First-principles data

Within DFT (r2SCAN), Ta(Hf)–Sn(Hf) in monoclinic hafnium(IV) oxide (M_tot = 1 μ_B at q = 0, M_tot = 0 μ_B at q = -1) (remark: one charge is never the lowest (negative U); this method missed its lab check) is found to have a charge-state transition level (0/1-) referenced to the VBM of 3.39 eV and a charge-state transition level (0/1-) under the CBM of 1.20 eV.